Computed values

With N12, we obtain for NaLuO2 [P63/mmc] a wavenumber of the lowest-lying optical phonon at the Brillouin zone centre (negative if imaginary) of 32.44 1/cm, an average electronic part of the relative permittivity of 3.449, a long-wavelength refractive index n∞ averaged over polarisation directions of 1.857 and a birefringence Δn (ne − no) of -0.225. With r2SCAN meta-GGA, we obtain for MgSc3Ag2 [P4/mmm] a wavenumber of the lowest-lying optical phonon at the Brillouin zone centre (negative if imaginary) of 73.67 1/cm. Calculations on MgLaZn2Ge2 [P-3m1] with GGA-PBEsol yield a wavenumber of the lowest-lying optical phonon at the Brillouin zone centre (negative if imaginary) of 70.97 1/cm, a basal-plane ρe-ph at 300 K of 20.56 micro-ohm cm, a 300 K lattice-scattering resistivity along c of 62.37 micro-ohm cm, an electron-phonon coupling constant λ of 0.548 and a conduction-electron mean free path at 300 K of 6.194 nm. With GGA-PBEsol, we obtain for Sr2PtPd3 [R-3m] (+0.8% biaxial strain in the (10-10) plane) a wavenumber of the lowest-lying optical phonon at the Brillouin zone centre (negative if imaginary) of 81.75 1/cm. Calculations on SrCaNBr [R-3m] with PET-OMAD-S+D3(BJ) (machine-learned potential) yield a wavenumber of the lowest-lying optical phonon at the Brillouin zone centre (negative if imaginary) of 58.30 1/cm. Calculations on Cs3F2Cl [P-3m1] with r2SCAN meta-GGA yield a wavenumber of the lowest-lying optical phonon at the Brillouin zone centre (negative if imaginary) of 43.12 1/cm. With HSE06+D3(BJ), we obtain for Hf3Te2 [I4/mmm] a wavenumber of the lowest-lying optical phonon at the Brillouin zone centre (negative if imaginary) of 70.66 1/cm. Calculations on CdZn3Se2Te2 [Pm] (-3.6% equibiaxial strain in (010), other strain components zero) with Stillinger-Weber (force field) yield a wavenumber of the lowest-lying optical phonon at the Brillouin zone centre (negative if imaginary) of 71.48 1/cm. Calculations on Cd2Ga2S5 [P-3m1] with BEEF-vdW yield a wavenumber of the lowest-lying optical phonon at the Brillouin zone centre (negative if imaginary) of 46.98 1/cm. With r2SCAN+D3(BJ), we obtain for Ca2LaO2 [R-3m] a wavenumber of the lowest-lying optical phonon at the Brillouin zone centre (negative if imaginary) of 106.5 1/cm. Calculations on A15 Cr3Ge with r2SCAN meta-GGA yield a wavenumber of the lowest-lying optical phonon at the Brillouin zone centre (negative if imaginary) of 159.3 1/cm. With HSE06+D3(BJ), we obtain for V2O5 [P-1] a wavenumber of the lowest-lying optical phonon at the Brillouin zone centre (negative if imaginary) of 77.94 1/cm. With r2SCAN meta-GGA, we obtain for Co5Al4Ge [P4/mmm] (uniaxially strained by -0.5% along [001]) a wavenumber of the lowest-lying optical phonon at the Brillouin zone centre (negative if imaginary) of 94.03 1/cm. With PET-OMAD-S (machine-learned potential), we obtain for W2Ru5Al [Amm2] a wavenumber of the lowest-lying optical phonon at the Brillouin zone centre (negative if imaginary) of 76.63 1/cm. With PET-OMat-S (machine-learned potential), we obtain for Y4RuNi3 [P4/mmm] a wavenumber of the lowest-lying optical phonon at the Brillouin zone centre (negative if imaginary) of 47.29 1/cm. Calculations on Li2MgSnSe3S [P1] with PET-OMAD-S (machine-learned potential) yield a wavenumber of the lowest-lying optical phonon at the Brillouin zone centre (negative if imaginary) of 66.60 1/cm. With r2SCAN meta-GGA, we obtain for K2AuH5 [I4mm] a wavenumber of the lowest-lying optical phonon at the Brillouin zone centre (negative if imaginary) of 89.45 1/cm, an average electronic part of the relative permittivity of 3.102 and a long-wavelength refractive index n∞ averaged over polarisation directions of 1.761. Calculations on Na2LiRhH6 [P-3m1] with GGA-PBEsol yield a wavenumber of the lowest-lying optical phonon at the Brillouin zone centre (negative if imaginary) of 132.7 1/cm, an average electronic part of the relative permittivity of 3.276, a long-wavelength refractive index n∞ averaged over polarisation directions of 1.810 and a birefringence Δn (ne − no) of 0.016. Calculations on FeIr7 [Fm-3m] (at 5 GPa) with SevenNet-l3i5 (machine-learned potential) (remark: not the ground state) yield a wavenumber of the lowest-lying optical phonon at the Brillouin zone centre (negative if imaginary) of 66.98 1/cm. With r2SCAN meta-GGA, we obtain for MnAlF5 [Immm] (ε_biax = +1.6% in the (100) plane) a wavenumber of the lowest-lying optical phonon at the Brillouin zone centre (negative if imaginary) of 69.94 1/cm. Calculations on CaClI [C2/m] (pressurized to 0.5 GPa) with HSE06+D3 yield a wavenumber of the lowest-lying optical phonon at the Brillouin zone centre (negative if imaginary) of 43.36 1/cm. With r2SCAN meta-GGA, we obtain for NaInH4 [Cmcm] a wavenumber of the lowest-lying optical phonon at the Brillouin zone centre (negative if imaginary) of 27.77 1/cm, an average electronic part of the relative permittivity of 2.985 and a long-wavelength refractive index n∞ averaged over polarisation directions of 1.728. Calculations on HfTa5C6 [P-3m1] with PET-OMat-S (machine-learned potential) yield a wavenumber of the lowest-lying optical phonon at the Brillouin zone centre (negative if imaginary) of 71.98 1/cm. Calculations on HfTiMnPt [P4mm] with GGA-PBEsol yield a wavenumber of the lowest-lying optical phonon at the Brillouin zone centre (negative if imaginary) of 111.3 1/cm. With HSEsol+SOC, we obtain for LiYTe2 [I41/amd] a wavenumber of the lowest-lying optical phonon at the Brillouin zone centre (negative if imaginary) of 48.72 1/cm. Calculations on TiWPtAl3 [Amm2] with SevenNet-0 (machine-learned potential) yield a wavenumber of the lowest-lying optical phonon at the Brillouin zone centre (negative if imaginary) of 72.45 1/cm. With HISS, we obtain for Cs2PtCl2Br2 [Pmm2] (ε_biax = -3% in the (001) plane) a wavenumber of the lowest-lying optical phonon at the Brillouin zone centre (negative if imaginary) of 49.62 1/cm. Calculations on HfTiS3Se [Cm] with rVV10 (remark: doubtful: it relaxed to a cell whose proportions differ from the given one's by over 8%) yield a wavenumber of the lowest-lying optical phonon at the Brillouin zone centre (negative if imaginary) of 26.65 1/cm. Calculations on KAg2YCl6 [R-3] with PET-MAD-S 1.6 (machine-learned potential) yield a wavenumber of the lowest-lying optical phonon at the Brillouin zone centre (negative if imaginary) of 36.20 1/cm. Calculations on Zn2Si [Fm-3m] with GGA-PBEsol yield a wavenumber of the lowest-lying optical phonon at the Brillouin zone centre (negative if imaginary) of 137.7 1/cm. With GGA-PBEsol, we obtain for B3 BeTe (+3.38% shear, axes [110] and [001]) a wavenumber of the lowest-lying optical phonon at the Brillouin zone centre (negative if imaginary) of 461.9 1/cm, an isotropic average of the lattice thermal conductivity tensor at 300 K of 81.71 W/m-K and a κl,avg (300 K, no isotope scattering) of 162.3 W/m-K. With r2SCAN meta-GGA, we obtain for CdMgZnSSe2 [Cc] (+1.5% uniaxial deformation along [010], cell otherwise fixed) a wavenumber of the lowest-lying optical phonon at the Brillouin zone centre (negative if imaginary) of 49.18 1/cm, an average electronic part of the relative permittivity of 5.309 and a long-wavelength refractive index n∞ averaged over polarisation directions of 2.304.